First-principles data

Formula; Space group; System; Method; Result
Sc4RuRh3 intermetallic; #139; 99Ru Mössbauer spectroscopy; DFT-r2SCAN; "δ(Ru) relative to metallic Ru -0.16 mm/s; eQV_zz(Ru) 0.03 mm/s; electric field gradient Vzz at Ru 0.42 ×10²¹ V/m²; electric field gradient asymmetry η at the ruthenium nucleus 0.00"
potassium lithium selenide KLiSe2; #122; -; r2SCAN+rVV10; electronic DOS at the Fermi energy 0.14 per eV per atom
copper ruthenium oxide CuRu3O12; #161; -; DFT-r2SCAN; crystal density 3.19 g/cc
C12H8Ca2O6; #14; -; r2SCAN+rVV10; "average QTAIM charge of Ca 1.63 e; average QTAIM charge of H 0.19 e; average QTAIM charge of C 0.26 e; average QTAIM charge of O -1.32 e"
TiNbV4 intermetallic; #216; -; DFT-r2SCAN; "local magnetic moment on Ti 0.24 μ_B; local magnetic moment on Nb 0.05 μ_B; local magnetic moment on V 0.18 μ_B"
Mg2ZrZn intermetallic; #99; -; DFT-r2SCAN; "imaginary dielectric function ε2 (interband only) at 0.5 eV 42; imaginary dielectric function ε2 (interband only) at 0.75 eV 37; imaginary dielectric function ε2 (interband only) at 1 eV 37; imaginary dielectric function ε2 (interband only) at 1.25 eV 33; imaginary dielectric function ε2 (interband only) at 1.5 eV 26; imaginary dielectric function ε2 (interband only) at 2 eV 26"
C18H24CuN6O6; #2; -; r2SCAN+rVV10; magnetization M 0.02 Bohr magnetons per atom
silver manganese selenide Ag3MnSe4; #121; -; r2SCAN+rVV10; "local magnetic moment on Mn 3.26 μ_B; local magnetic moment on Se -0.18 μ_B"